With r2SCAN+rVV10, we obtain for neutral V_{Se} in trigonal TiSSe (space group #156) (27 atoms/cell) a density of states within about 0.4 eV of the Fermi energy of 0.355 states/eV per atom.
Calculations on a neutral Co vacancy (site 1 of 2) in Co3NiSi8 (space group Pmmm) (24-atom cell) with DFT-PBE yield a density of states within about 0.4 eV of the Fermi energy of 0.264 states/eV per atom.
With DFT-PBEsol, we obtain for HfTaNbC3 (space group P3m1) a density of states within about 0.4 eV of the Fermi energy of 0.294 states/eV per atom.
With optB88-vdW, we obtain for Pd (space group Fm-3m) (remark: doubtful) a density of states within about 0.4 eV of the Fermi energy of 1.569 states/eV per atom.
With PW91, we obtain for neutral V_{Ge} (site 1 of 6) in monoclinic SnSiGe2 (space group #6) (24 atoms/cell) a density of states within about 0.4 eV of the Fermi energy of 0.179 states/eV per atom.
Calculations on Au_{Ru} in tetragonal GdRu2Si2 (space group #139) (Au doping level: 25%) with DFT-PBE yield a density of states within about 0.4 eV of the Fermi energy of 0.565 states/eV per atom, a near-EF spin polarization of -11.25 %, a cell spin magnetic moment of 14.03 μB and a largest local spin magnetic moment μ_spin of 6.782 μB.
Calculations on neutral H_{i} in rock-salt InN (32 atoms/cell) with DFT (LDA) yield a density of states within about 0.4 eV of the Fermi energy of 0.052 states/eV per atom.
With DFT-PBEsol, we obtain for Cu substituting for Ag in LiPd4AgAl2 (space group R-3m) (1 in 4) (remark: doubtful) a density of states within about 0.4 eV of the Fermi energy of 0.382 states/eV per atom.
With LAK, we obtain for S_{Se} in tetragonal Cu2TlSe2 (space group #139) (S doping level: 10%) a density of states within about 0.4 eV of the Fermi energy of 0.494 states/eV per atom.
With RPBE, we obtain for B substituting for C in HfMoC (space group P3m1) (1 in 9) a density of states within about 0.4 eV of the Fermi energy of 0.658 states/eV per atom.
With DFT-r2SCAN, we obtain for neutral B_{i} in tetragonal InAl4 (space group #139) (25 atoms/cell) (remark: doubtful: the k-mesh, or the interpolation on it, may be too coarse) a density of states within about 0.4 eV of the Fermi energy of 0.393 states/eV per atom.
Calculations on orthorhombic HfMoSi (space group #62) with DFT-r2SCAN yield a density of states within about 0.4 eV of the Fermi energy of 0.400 states/eV per atom.
With DFT-r2SCAN, we obtain for neutral V_{Cu} in tetragonal ThCu2Si2 (space group #139) (25 atoms/cell) a density of states within about 0.4 eV of the Fermi energy of 0.273 states/eV per atom.
Calculations on rhombohedral Pd3In2PCl (space group #160) with DFT-PBE yield a density of states within about 0.4 eV of the Fermi energy of 0.399 states/eV per atom.
Calculations on W_{Nb} in rhombohedral TaNbC2 (space group #166) (1 of 7 replaced) with WC yield a density of states within about 0.4 eV of the Fermi energy of 0.353 states/eV per atom.
With TPSS, we obtain for B_{C} (site 1 of 2) in orthorhombic Si5C4Ge (space group #44) (B doping level: 12.5%) a density of states within about 0.4 eV of the Fermi energy of 0.044 states/eV per atom.
Calculations on tetragonal MoB (space group #141) with DFT (LDA) yield a density of states within about 0.4 eV of the Fermi energy of 0.341 states/eV per atom.
With DFT-PBEsol, we obtain for a neutral Al-on-C antisite in Nb2AlC MAX phase (space group P63/mmc) (32-atom cell) a density of states within about 0.4 eV of the Fermi energy of 0.374 states/eV per atom.
With revTPSS, we obtain for orthorhombic HfZr2CN2 (space group #44) a density of states within about 0.4 eV of the Fermi energy of 0.275 states/eV per atom.
Calculations on neutral Nb_{Al} (next to 8 Al, 1 Nb and 3 Ta) in monoclinic TaNbAl6 (space group #12) (24 atoms/cell) with DFT (LDA) yield a density of states within about 0.4 eV of the Fermi energy of 0.331 states/eV per atom.
Calculations on neutral V_{Si} (site 3 of 3) in rhombohedral GeSi7 (space group #146) (32 atoms/cell) with vdW-DF-C09 yield a density of states within about 0.4 eV of the Fermi energy of 0.182 states/eV per atom.
Calculations on orthorhombic Y2Re4SiGeC2 (space group #38) with rev-vdW-DF2 yield a density of states within about 0.4 eV of the Fermi energy of 0.521 states/eV per atom.
Calculations on cubic HfCoSi (space group #216) with DFT-PBEsol (remark: doubtful) yield a density of states within about 0.4 eV of the Fermi energy of 1.075 states/eV per atom and a near-EF spin polarization of -21.99 %.
Calculations on In_{Ge} in tetragonal YCo2Ge2 (space group #139) (1 of 10 replaced) with optB86b-vdW (remark: doubtful: the average over energy may be far from the value at the Fermi level itself, and can even change the other way) yield a density of states within about 0.4 eV of the Fermi energy of 0.674 states/eV per atom.